Simulation summary

compound & symmetry & case & functional & result \\
\hline
LaLuAl2O6 & I-42m & under uniaxial strain of -2% in the [110] direction & r²SCAN+rVV10 & m_e* 0.69 m_0 \\
W3ReS2Se6 & Pm & - & GFN1-xTB (tight binding) & wavenumber of the lowest-lying optical phonon at the Brillouin zone centre (negative if imaginary) 20.61 1/cm \\
FePtPdNi & R3m & (10-10) in-plane biaxial strain of +2% & DFT-PBEsol & cell volume per atom 13 Å³/atom \\
PbHgSeTe & P3m1 & - & DFT (LDA) & cell volume per atom 35 Å³/atom \\